According to PBEsol, AuCuSb (space group Pmm2) has an average DOS within approximately ±0.4 eV of the Fermi level of 0.338 states/eV per atom.